Calculated properties

compound & space group & case & method & remark & result \\
\hline
monoclinic Ti₂Nb₂C₃ & No. 12 & same cell size and shape as W₂Nb₂C₃ & DFT (r2SCAN) & - & mean density of states in a window of roughly ±0.2 eV centred on EF 0.369 states/eV per atom \\
PdZrF6 & R-3 & at 4.5 GPa & DFT (r2SCAN) & - & mean density of states in a window of roughly ±0.2 eV centred on EF 1.099 states/eV per atom \\
tetragonal CoCu₂AuIn₂ & No. 115 & - & DFT-LDA & - & mean density of states in a window of roughly ±0.2 eV centred on EF 0.495 states/eV per atom \\
tetragonal Ta₅W₄Mo & No. 123 & +3% axial strain in the [110] direction & DFT (PBEsol) & - & mean density of states in a window of roughly ±0.2 eV centred on EF 0.646 states/eV per atom; strain energy 9.922 meV per atom; uniaxial stress σ (positive in tension) 6.746 GPa \\
Au5Zn4Sn & P4/mmm & - & DFT (PBEsol) & doubtful & mean density of states in a window of roughly ±0.2 eV centred on EF 0.276 states/eV per atom \\
Sr4Zn & I4/mmm & - & DFT-LDA & - & mean density of states in a window of roughly ±0.2 eV centred on EF 0.791 states/eV per atom \\
tetragonal RhCo₃Al₄ & No. 123 & +0.75% axial strain in the [001] direction & DFT (r2SCAN) & - & mean density of states in a window of roughly ±0.2 eV centred on EF 0.445 states/eV per atom; strain energy 0.499 meV per atom; uniaxial stress σ (positive in tension) 2.059 GPa \\
Hf4PbC2As & P-6m2 & - & WC & - & mean density of states in a window of roughly ±0.2 eV centred on EF 0.274 states/eV per atom \\